Calculated properties

When W on In's site in InGaZnO4 (space group P2/m) (Ga and Zn ordered in rows, charge +2, spin 1/2, on the In site with 6 O at a mean 2.19 Å, about Ci symmetry, nucleus: O with 1 W at 2.01 Å, 1 Zn at 2.06 Å and 2 In at 2.22 to 2.24 Å, 2.01 Å from the atom with the most spin, mean of 2 alike) is calculated with PBEsol on HSE06 geometries (remark: sensitive to the k-mesh), the ¹⁷O hyperfine coupling (A_xx + A_yy + A_zz)/3 is -10.2 MHz, the ¹⁷O dipolar hyperfine coupling T (A∥ = a_iso + 2T) is -3.87 MHz, the ¹⁷O C_Q is -0.59 MHz and the net spin within the atom's Voronoi cell is 0.039 electrons. When Co on La's site in hexagonal La2O3 (space group P-3m1) (charge +3, spin 5/2, about Cs symmetry, nucleus: O with 1 Co at 1.83 Å and 3 La at 2.40 to 2.44 Å, 1.83 Å from the atom with the most spin) is calculated with PBEsol on HSE06 geometries (remark: a lower, rearranged state exists; not a gapped ground state in this method), the ¹⁷O hyperfine coupling (A_xx + A_yy + A_zz)/3 is -10.7 MHz, the ¹⁷O dipolar hyperfine coupling T (A∥ = a_iso + 2T) is -3.07 MHz, the ¹⁷O C_Q is -3.11 MHz and the net spin within the atom's Voronoi cell is 0.344 electrons. We ran r²SCAN on HSE06 geometries on a Ni-on-Ti substitution in anatase TiO2 (charge +1, spin 1/2, about Cs symmetry, nucleus: O with 3 Ti at 1.92 to 2.00 Å, 2.74 Å from the atom with the most spin, mean of 2 alike) (remark: a lower, rearranged state exists; in a test radical the isotropic part was over 25% off the all-electron value) and found that its ¹⁷O hyperfine coupling (A_xx + A_yy + A_zz)/3 is -9.17 MHz and its ¹⁷O dipolar hyperfine coupling T (A∥ = a_iso + 2T) is -6.77 MHz. We ran PBEsol on HSE06 geometries on a defect pair of a Si-on-Hf substitution and a Sr-on-Hf substitution in ordered Hf0.5Zr0.5O2 (space group Pc) (polar orthorhombic phase, Hf and Zr in alternate (001) planes, charge -1, spin 1/2, about C1 symmetry, nucleus: O with 1 Si at 1.68 Å, 1 Zr at 2.25 Å and 1 Sr at 2.62 Å, 2.07 Å from the atom with the most spin) (remark: this charge is never the stable one) and found that its ¹⁷O hyperfine coupling (A_xx + A_yy + A_zz)/3 is -66.6 MHz, its ¹⁷O dipolar hyperfine coupling T (A∥ = a_iso + 2T) is -55.1 MHz, its ¹⁷O C_Q is 6.22 MHz and its net spin within the atom's Voronoi cell is 0.346 electrons.